DFT results

PBEsol on HSE06 geometries predicts that a pair made of a vanadium substitutional on Si and the C self-interstitial in 4H-silicon carbide [#186] (4H polytype, charge +2, spin 1/2, on the quasi-cubic site of Si, about Cs symmetry, nucleus: V with 5 C at 1.78 to 2.13 Å and 3 Si at 2.47 to 2.56 Å, part of the defect and with the most spin) (remark: not checked against measurements) has an eQV_zz/h (⁵¹V) of -10.0 MHz.